Al4CuCo (P4/mmm, tetragonal)
functional: PBE
DOS near EF (about ±0.4 eV): 0.464 states/eV per atom

GeSi2C2Sn (P3m1), N substituting for C (site 4 of 4), 1 in 12
functional: PBE
DOS near EF (about ±0.4 eV): 0.187 states/eV per atom

Sn2GeSi2 (Imm2, orthorhombic), As substituting for Si (As(Si)) (site 3 of 4), 25% As doping
functional: LDA
DOS near EF (about ±0.4 eV): 0.191 states/eV per atom

Ge2SbGaTe5 (P3m1, trigonal), neutral Ge vacancy (V(Ge)) (site 1 of 2), 36 atoms per supercell
functional: LDA
remark: doubtful
DOS near EF (about ±0.4 eV): 0.422 states/eV per atom

Ti3TaSi3Ge (Pmm2, orthorhombic)
functional: r2SCAN+rVV10
DOS near EF (about ±0.4 eV): 0.520 states/eV per atom

Zr2Hf3N5 (C2/m, monoclinic)
functional: LDA
DOS near EF (about ±0.4 eV): 0.314 states/eV per atom

Ag
functional: PW91
DOS near EF (about ±0.4 eV): 0.276 states/eV per atom

Al4NiRu (R-3m, rhombohedral), Co substituting for Ru (Co(Ru)), 1 out of 4
functional: AM05
DOS near EF (about ±0.4 eV): 0.492 states/eV per atom

HfZrN2 (P-1)
functional: PBE
DOS near EF (about ±0.4 eV): 0.319 states/eV per atom

TaTiSi4 (F222, orthorhombic), neutral Si vacancy (V(Si)) (14-fold site), 36 atoms per supercell
functional: r2SCAN
DOS near EF (about ±0.4 eV): 0.317 states/eV per atom

Ni3PtSi4 (Pm), Ag substituting for Ni (site 2 of 3), 1 in 12
functional: optB88-vdW
DOS near EF (about ±0.4 eV): 0.307 states/eV per atom

TaW2MoS8 (P-6m2), Te substituting for S (site 4 of 4), 1 in 24
functional: GFN1-xTB (tight binding)
DOS near EF (about ±0.4 eV): 0.248 states/eV per atom

AlGaNi2 (P4/mmm, tetragonal), Si substituting for Ga (Si(Ga)), 25% Si doping
functional: PW91
DOS near EF (about ±0.4 eV): 0.405 states/eV per atom

Ru3LaSi2 (P6/mmm, hexagonal)
functional: PBEsol
remark: doubtful: the average over energy may be far from the value at the Fermi level itself, and can even change the other way
DOS near EF (about ±0.4 eV): 0.845 states/eV per atom

WMoN2 (P3m1), Ti substituting for W (site 2 of 2), 1 in 8
functional: PBEsol
DOS near EF (about ±0.4 eV): 0.423 states/eV per atom

MoSi7C8 (R3m, rhombohedral)
functional: r2SCAN
DOS near EF (about ±0.4 eV): 0.114 states/eV per atom

AgAl (P4/mmm, tetragonal)
functional: MS2
DOS near EF (about ±0.4 eV): 0.356 states/eV per atom

Al6YLa (P-6m2, hexagonal), neutral native Al interstitial (Al(i)), 48 atoms per supercell
functional: SCAN
DOS near EF (about ±0.4 eV): 0.286 states/eV per atom

PtSeTe (P3m1), Sb substituting for Te, 1 in 9
functional: r2SCAN
DOS near EF (about ±0.4 eV): 0.267 states/eV per atom

In4CuAg (I422, tetragonal), Pt substituting for Ag (Pt(Ag)), 1 out of 4
functional: PBEsol
DOS near EF (about ±0.4 eV): 0.371 states/eV per atom

FeMnV2 (P4/mmm, tetragonal)
functional: r2SCAN
remark: doubtful
DOS near EF (about ±0.4 eV): 0.737 states/eV per atom
spin polarisation in the vicinity of the Fermi level: 21.41 %
maximum local spin moment: 2.236 Bohr magnetons

AlRu (R-3m, rhombohedral)
functional: rVV10
DOS near EF (about ±0.4 eV): 0.774 states/eV per atom

Ti2GeSi3 (C222), Ga substituting for Si (next to 3 Ge, 6 Si and 5 Ti), 1 in 12
functional: r2SCAN
DOS near EF (about ±0.4 eV): 0.372 states/eV per atom

Ti2CGe MAX phase (P63/mmc, hexagonal), Si substituting for C (Si(C)), 25% Si doping
functional: PBEsol
DOS near EF (about ±0.4 eV): 0.517 states/eV per atom